Calculated properties

compound, symmetry, case, method, remark, result
monoclinic HfSnGe4Si2O16, Cm, "biaxial ε∥ = -3%, (100) plane", GGA-PBEsol, -, "energy relative to the unstrained cell 29.25 meV/atom; mean in-plane stress, positive in tension -15.72 GPa"
tetragonal PtCu3Al4, P4/mmm, "+3% biaxial strain in (001), no Poisson relaxation", EAM (force field), doubtful: it relaxed to a cell whose proportions differ from the given one's by over 8%, "energy relative to the unstrained cell 13.99 meV/atom; mean in-plane stress, positive in tension 4.880 GPa"
Ti2NbCN2, Amm2, -1% biaxial strain in the (100) plane, PET-OMAD-S (machine-learned potential), -, "energy relative to the unstrained cell 3.842 meV/atom; mean in-plane stress, positive in tension -6.416 GPa"
orthorhombic Co2PtPd2Ni3, Pmm2, sheared by +4.5% between the [001] and [100] axes, EAM (force field), -, energy relative to the unstrained cell 7.034 meV/atom; shear stress 4.039 GPa